Computed values

Calculations on O2 on amorphous Si3N4 (4.3 NH2 and 4.3 NH per nm²) (coverage 0.86 per nm², reacted: split into O (on N) and O (on Si), 1 O-O bond opened) with r2SCAN+rVV10 (remark: not checked against measurements; one small patch, and a learned potential made the glass; the surface is metastable, as it has a lower form; other products may be lower) yield a reactive adsorption energy from the gas (negative if exothermic) of -0.33 eV.

With RPBE//rev-vdW-DF2, we obtain for Al(N(CH3)3) adsorbed on Rh(111) precovered with 9.9 AlCl per nm² (supercell area of 1.01 nm²) (remark: the same calculation in rev-vdW-DF2 missed its lab check on clean surfaces; an adsorbed state may be short-lived) a ΔE_f [Al(s), CH4(g), NH3(g), H2(g) reference] of 4.11 eV.

With RPBE//r2SCAN+rVV10, we obtain for the reaction Mg* + 2 Cl* + NH3(g) → Mg vacancy + MgCl2(NH3)(g) at a top Mg atom (originally bonded to 5 Cl) on MgCl2(10-14) slab (1.56 nm² supercell) (remark: not checked against measurements) an overall reaction energy per atom removed of 0.94 eV.

Calculations on RhTi2 in I4/mmm with r2SCAN (remark: not checked against measurements) yield a (ρ₀λ)_a, constant mean free path of 12.9 ×10⁻¹⁶ Ω m², a ρ₀λ product along c (constant mean free path approximation) of 22.0 ×10⁻¹⁶ Ω m² and an orientation-averaged ρ₀λ figure of merit in the constant-mean-free-path approximation of 15.0 ×10⁻¹⁶ Ω m².

Calculations on an O atom (bonded to 2 Ga and 1 Zn; 2.44 Å from the defect) at interstitial H (charge +1; as a hydroxyl; nearest metals In at 2.6 Å, Ga at 2.6 Å, In at 3.0 Å, Ga at 3.0 Å and Zn at 3.5 Å) in low-density a-InGaZnO4 (ρ = 5.53 g/cm³) with r2SCAN (remark: such values missed their lab check; a learned potential made the glass; includes a lasting rearrangement of the glass) yield a ¹⁷O quadrupole coupling C_Q (eQV_zz/h) of 4.91 MHz and a η (EFG) of 0.44.

With r2SCAN+rVV10, we obtain for 1-hexene adsorbed on bare Cu(111) (0.88 nm² cell) a non-dissociative adsorption energy (negative if bound) of -0.95 eV.

Calculations on an interstitial As atom in argutite (germanium(IV) oxide) (most stable configuration on the diffusion path) with r2SCAN (remark: a rival form or path lies close; not checked against measurements) yield a charge-state +3 relaxation volume, Fermi level pinned to the valence band edge of 24.3 Å^3 and a relaxation volume in charge state +3 with the Fermi level at the conduction band minimum of 49.0 Å^3.

With RPBE//r2SCAN+rVV10, we obtain for the reaction SiH2(g) + Cl* → SiH2Cl* (insertion in a surface bond) at a surface Si atom on Si(111) surface with Cl termination (1.15 nm² supercell) (remark: not checked against measurements; other bonds change too; the saddle covers only part of the step; the saddle may be that of another motion) an activation barrier relative to an intermediate of 2.35 eV.

Calculations on a single Zn impurity in OSG (SiCOH) with a CH3/Si ratio of 1 (charge state q = +1, electron chemical potential at midgap, average over the cells' most stable sites) with r2SCAN (remark: not checked against measurements; the glass is a bond-switching model) yield an E_sol vs. bulk Zn of 2.62 eV and a formation energy with μ_Zn set to the energy of an isolated Zn atom of 1.14 eV.

Calculations on a Ga atom (bonded to 4 O; 2.32 Å from the defect) at interstitial H (charge +1; as a hydroxyl; nearest metals Ga at 2.2 Å, Ga at 2.3 Å, Ga at 2.6 Å, Ga at 2.9 Å and Ga at 2.9 Å) in amorphous-phase Ga2O3 with r2SCAN (remark: not checked against measurements; a learned potential made the glass; includes a lasting rearrangement of the glass; without the cell's charged background, about 0.2 eV higher per unit of positive charge; with the core hole its sign may differ) yield an initial-state Ga 1s core-level shift (CLS) from the mean Ga binding energy in the defect-free film of -0.03 eV and an initial-state Ga 1s core-level binding energy shift relative to the same atom in the defect-free structure of 0.01 eV.

With PBEsol, we obtain for Ge4Lu3 in Cmcm (r2SCAN-optimized geometry with lattice parameters a < b < c) an areal ballistic conductance for transport normal to the (111) plane of 0.316 ×10¹⁵ S/m².

With r2SCAN + one-dimensional multiphonon theory with HSE06 coupling, we obtain for As on O's site in monoclinic HfO2 in P21/c (on the O site with 3 Hf neighbours at a mean 2.08 Å, net spin 0 μB at charge +1 and 1 μB at charge 0) (remark: it has rearranged away from the named sites; a lower electronic state was found; one charge is never the lowest (negative U); the host also self-traps holes; such values missed their lab check badly, and real capture can be far faster) a σ_p(T = 300 K) for direct multiphonon capture of a hole at a defect of charge 0 of 3.8e-19 cm².

With RPBE-D3//r2SCAN+rVV10, we obtain for Ta(NtBu)(NEt2)3 adsorbed on bare Ge(100), with buckled dimers (p(2×2)) (coverage 0.39 per nm², intact) (remark: the same calculation in r2SCAN+rVV10 missed its lab check) a ΔE_ads (negative means binding) of -1.19 eV.

Calculations on B migration by the interstitial mechanism in Au in Fm-3m (path: the lowest for long-range travel) with RPBE (remark: the same calculation in PBEsol missed its lab check) yield an activation volume for migration (positive when the barrier increases with pressure) of 3.4 Å^3, a biaxial strain sensitivity of the activation energy for migration, (111) plane, tension positive, signed minimum over orientations of -128 meV/%, a maximum ∂E_m/∂ε_biax over orientations, (111) plane, tensile strain positive of 23 meV/% and a strain coefficient of the migration energy under uniaxial tension along [100] of -2 meV/%.

Calculations on the (3 2 -1) facet of Mo (molybdenum) in Im-3m (unreconstructed (110) vicinal) with r2SCAN+rVV10 on rescaled PBEsol geometries (remark: not checked against measurements) yield a WF of 4.29 eV.

With B2GP-PLYP-D3(BJ)//ωB97X-D3(BJ), we obtain for the gas-phase dissociative electron attachment e⁻ + Cu(acac)(NH3) → Cu(NH3)⁻ + acac (acac: acetylacetonato) (remark: not checked against measurements) a thermodynamic threshold energy at 0 K of 3.93 eV.

With PBEsol, we obtain for substitutional N (N_Al) in the off-centre configuration in Al3Ni2 in P-3m1 (1a sublattice of Al) (remark: not checked against measurements) a formation energy relative to the most stable N site in the extreme Ni-rich limit, where a native defect has zero formation energy of 2.73 eV, a formation energy relative to the most stable N site in the extreme Al-rich limit, where a native defect has zero formation energy of 4.16 eV and a defect formation energy relative to the lowest-energy N site, with chemical potentials halfway between their extremes of 3.39 eV.

Calculations on Al on Ti's site in rutile TiO2 in P42/mnm (charge +1, spin 1, about Cs symmetry, nucleus: Ti with 6 O at 1.83 to 2.15 Å, 2.15 Å from the atom with the most spin) with HSE06 yield a ⁴⁷Ti principal hyperfine coupling constant (smallest in magnitude) of 2.91 MHz, a principal value of A(⁴⁷Ti) with the second-largest magnitude of 3.09 MHz, a ⁴⁷Ti hyperfine matrix eigenvalue with the largest absolute value of 3.19 MHz and a core contribution to A_iso(⁴⁷Ti) of -0.80 MHz.

Calculations on substitutional Si on the Hf site paired with substitutional Al on the Zr site in ordered Hf0.5Zr0.5O2 in Pc (polar orthorhombic phase, Hf and Zr in alternate (001) planes, charge -1, atom: Al with 6 O at 1.90 to 2.10 Å, part of the defect) with PBEsol ΔSCF on r2SCAN geometries (remark: such values missed their lab check, which had only other elements) yield a ΔE_B(Al 2p) relative to Al_Hf (q = -1) of -0.16 eV.

Calculations on the reaction AlH(N(CH3)3)* → Al(N(CH3)3)* + H* on Al/Rh-terminated RhAl(110) with rev-vdW-DF2 (remark: this method puts whole depositions too far uphill) yield a reaction energy with each species adsorbed separately of -0.22 eV.

With scalar-relativistic ωB97M-V, we obtain for a free pair of neutral cesium and hafnium atoms (state: lowest found, energy reference: free atoms) (remark: not checked against measurements; lacks spin-orbit coupling, which matters here) an interatomic potential at 2 Å of 7.523 eV, an interatomic potential at 2.2 Å of 3.571 eV, an interatomic potential at 2.4 Å of 1.643 eV, an interatomic potential at 2.6 Å of 0.688 eV, an interatomic potential at 2.8 Å of 0.196 eV and an interatomic potential at 3 Å of -0.056 eV.

With ωB97M-V/SMD//B3LYP-D4, we obtain for the second reaction intermediate for cleavage of the Si–N bond in Si(NHSiH3)2F-NHSiH3 (silicon nitride cluster model) by NH2O⁻ in aqueous solution (3 further explicit waters, etchant at 1 mol/L, associative path; at this point: adduct) a Wiberg bond index (WBI) for the Si-N bond to the departing group of 0.45, an IAO-derived charge of the silicon center of 1.77 e, a leaving N atom charge (IAO) of -0.97 e and a Si–O Wiberg index for the newly created bond of 0.64.

Calculations on F in place of one Si atom 2.7 Å below the Si-terminated hexagonal MoSi2(10-11) surface (F moves off-site on relaxation) with RPBE on rescaled rev-vdW-DF2 geometries (remark: the same calculation in rev-vdW-DF2 missed its lab check on pure metals) yield a substitutional formation energy E_f (μ_F from gaseous HF minus 1/2 H2, μ_Si from bulk solid Si) of 3.18 eV and an energy of segregation from the corresponding site 4.5 Å deep to this site (negative if favorable) of -0.48 eV.

Calculations on wz-ZnO:Na,Sc with 4.17% Na and 4.17% Sc as percentages of all cation sites (cell and ions relaxed to zero stress, single Zn44Na2Sc2O48 SQS cell) with r2SCAN+rVV10 yield an effective coordination number around Zn of 4.0, an average bond length l_av of Zn of 1.967 Å, an effective coordination number around Na of 4.0, an average bond length l_av of Na of 2.196 Å, an effective coordination number around Sc of 4.0 and an average bond length l_av of Sc of 1.989 Å.

Calculations on Sb substituting for Ir at the unstable stacking fault for 1/6[11-2] slip on (111) in Ir (iridium) in Fm-3m with PBEsol on r2SCAN geometries (remark: not checked against measurements) yield an E_seg at the site nearest the fault plane, negative for binding of -0.396 eV.

Calculations on substitutional P on the O site in MgO (magnesium monoxide) in Fm-3m (most stable geometry for each charge state) with r2SCAN (remark: not checked against measurements) yield a relaxation volume in charge state 0 of 20.9 Å^3.

Calculations on gaseous MoI4 (N2 bath gas at 100 Pa, reactant at 10 Pa) with ωB97M-V//PBE0-D3(BJ) (remark: not checked against measurements; a ground state's spin is unsure) yield a log10 of the equilibrium monomer fraction at 100 °C, per formula unit of 0.0, a log10 of the equilibrium monomer fraction at 200 °C, per formula unit of 0.0, a log10 of the equilibrium monomer fraction at 300 °C, per formula unit of 0.0 and a log10 of the equilibrium monomer fraction at 400 °C, per formula unit of 0.0.

With RPBE//r2SCAN+rVV10, we obtain for the ligand transfer F* + AlCl(CH3)2 → Cl* + AlF(CH3)2, which hands Cl to a top Zr atom (originally bonded to 6 F) on β-ZrF4(100) (1.54 nm² cell) (remark: not checked against measurements) a ΔE_ads before reaction (negative if bound) of -0.25 eV, a reaction energy from the separated reactants to the separated products of 0.18 eV, a reaction energy from the separated reactants to the adsorbed products, before desorption of -0.24 eV and an energy of the desorbed gaseous product relative to its adsorbed state of 0.41 eV.

Calculations on H⁺ release from aqueous [FeF(H2O)5]⁺ to form dissolved [FeF(OH)(H2O)4] with LC-ωPBE-D3(BJ)/SMD//B3LYP-D4 with no outer waters and a literature proton hydration energy (remark: the same calculation in ωB97M-V/SMD missed its lab check; the method's mean absolute error on like measurements is 4.1 log units) yield an acid dissociation constant (pKa) at 25 °C of 12.3.

With rev-vdW-DF2, we obtain for CH3NH* → CH2NH* + H* on Al/Ni-terminated NiAl(110) (remark: not checked against measurements) a reaction energy with each species adsorbed separately of 0.42 eV.

With PBEsol ΔSCF on r2SCAN+rVV10 geometries, we obtain for a Mo atom (bonded to 4 N) of intact adsorbed Mo(NMe2)4 on amorphous Al2O3 with 7.2 OH groups/nm² (adsorbed at an areal density of 0.90/nm²) (remark: its lab check passed, but had no case like this; one small patch, and a learned potential made the glass; the surface is metastable, as it has a lower form; its calibration, in a metal, may not carry over; at best metastable, as a reacted form is lower; less sure for a transition metal in a compound) a Mo 3d5/2 core-level binding energy (CLBE, from the surface's pre-adsorption vacuum level, aligned to one measured peak) of 234.07 eV.

Calculations on the reaction Ru(EtCp)2(g) + 37/2 O2(g) → Ru(s) + 14 CO2(g) + 9 H2O(g) with CCSD(T) with measured sublimation enthalpies yield a 298 K reaction enthalpy of -81.28 eV.